Calculated properties

HSE06 gives ScAg5 in C2/m ((010) biaxial strain, ε = +1%) a density of states within about 0.2 eV of the Fermi level of 0.399 states/eV per atom, an energy relative to the unstrained cell of 0.637 meV/atom and a mean in-plane stress, positive in tension of 0.520 GPa.
HSE06 gives W2C in P-31m (uniaxial [0001] strain of +1.6%, laterally clamped) a calculated band gap of 0.0 eV. Experimentally, unstrained W2C (hexagonal) has a band gap of 0 eV (a metal, no gap).
SevenNet-l3i5 (machine-learned potential) gives TaSiSe2 in P6_3/mmc a formation energy of -0.2 eV per atom.
PBEsol gives CrO in P42/mmc (-2.4% biaxial strain in the (001) plane) a lattice constant a of 2.756 Å, a lattice constant c of 5.538 Å, a density of 5.367 g/cm³, a mean distance to the nearest neighbour of 1.954 Å, a shortest distance from O to its first shell of neighbours of 1.954 Å and a longest distance from O to its first shell of neighbours of 1.954 Å.